Simulation summary

DFT (r2SCAN) predicts that B5N3As2 (space group Imm2) (on the lattice of B5N3P2) (remark: doubtful) has a n(589 nm) of 2.650.
DFT (PBEsol) predicts that AlNi2V (space group Fm-3m) (remark: doubtful: two programs disagree under PBEsol) has a n(589 nm) of 4.687.
DFT (PBEsol) predicts that RuAl (space group P4/mmm) (remark: doubtful: two programs disagree under PBEsol) has a n(589 nm) of 1.556 and a n(193 nm) of 2.803.